r2SCAN meta-GGA run on güggenite (Cu2MgO3) finished: formation energy per atom = -1.5 eV/atom
r²SCAN+rVV10 run on monoclinic NiBBi [Pc] finished: formation energy per atom = -0.1 eV/atom